First-principles data

LaCd$_{3}$Al$_{2}$ (space group P6/mmm, #191) was studied in r2SCAN+SOC, where its volume equals 22.6 A^3/atom. LaAu$_{3}$B (space group Pm-3m, #221) was studied in DFT (PBEsol), where its lowest zone-center optical phonon frequency (negative if imaginary) equals -116.7 1/cm. Ga2BiSbO8 (space group Cmmm) was studied in hybrid DFT (HSE06), where its calculated energy band gap equals 1.63 eV. C$_{2}$INO (space group P-1, #2) was studied in r2SCAN+D3(BJ), where its lowest zone-center optical phonon frequency (negative if imaginary) equals 32.02 1/cm.